Calculated properties

Experimentally, PbZr0.5Ti0.5O3 (alloy) has a shear modulus of 30 GPa (ceramic, sample possibly porous). At the r2SCAN level, lead zirconate titanate 50/50 (R3) shows a shear modulus of 31 GPa and a Young's modulus E of 84 GPa.

According to r2SCAN+rVV10, La3AsS6 (Cmc2_1) has a shear modulus of 19 GPa and a Young's modulus E of 50 GPa.

According to r2SCAN+D4, SbAs3Te6 (Cm) has a shear modulus of 16 GPa and a Young's modulus E of 39 GPa.

According to r2SCAN, AgCu2PS4 (I-42m) has a shear modulus of 26 GPa and a Young's modulus E of 69 GPa.

At the r2SCAN level, Pd7Zn (Fm-3m) shows a shear modulus of 51 GPa and a Young's modulus E of 139 GPa.

According to r2SCAN, Os7B3 (P63mc) has a shear modulus of 109 GPa and a Young's modulus E of 298 GPa.

According to r2SCAN, Ca3Mg2Zn9 (Immm) has a shear modulus of 34 GPa and a Young's modulus E of 84 GPa.

According to r2SCAN, TlY5Te4 (I4/m) has a shear modulus of 34 GPa and a Young's modulus E of 87 GPa.

At the r2SCAN+U level, Y2Cu2O5 (Pnma) shows a shear modulus of 53 GPa and a Young's modulus E of 137 GPa.

According to r2SCAN, La2PdCu3 (Fmmm) has a shear modulus of 15 GPa and a Young's modulus E of 42 GPa.

At the r2SCAN level, barium bismuth oxide (Pm-3m) shows a shear modulus of 65 GPa and a Young's modulus E of 165 GPa.

According to r2SCAN, Sc3Ni2Si3 (Cmcm) has a shear modulus of 82 GPa and a Young's modulus E of 203 GPa.

At the r2SCAN+rVV10 level, ScGa2S4 (R-3m) shows a shear modulus of 19 GPa and a Young's modulus E of 48 GPa.

According to r2SCAN, KSi2O3N (P6_322) has a shear modulus of 54 GPa and a Young's modulus E of 131 GPa.

At the r2SCAN+rVV10 level, In4Te3S (P6_3mc) shows a shear modulus of 14 GPa and a Young's modulus E of 35 GPa.

According to r2SCAN, CuGa2AsS2 (I-4m2) has a shear modulus of 41 GPa and a Young's modulus E of 105 GPa.